[r2SCAN] LaCoRuP2 (I-4m2): imaginary part of the interband dielectric function at 0.5 eV = 47, imaginary part of the interband dielectric function at 0.75 eV = 28, imaginary part of the interband dielectric function at 1 eV = 23, imaginary part of the interband dielectric function at 1.25 eV = 23, imaginary part of the interband dielectric function at 1.5 eV = 19, imaginary part of the interband dielectric function at 2 eV = 15
[r2SCAN] hexagonal Y2IrGa3 (P63/mmc, hexagonal): imaginary part of the interband dielectric function at 0.5 eV = 22, imaginary part of the interband dielectric function at 0.75 eV = 21, imaginary part of the interband dielectric function at 1 eV = 26, imaginary part of the interband dielectric function at 1.25 eV = 29, imaginary part of the interband dielectric function at 1.5 eV = 23, imaginary part of the interband dielectric function at 2 eV = 20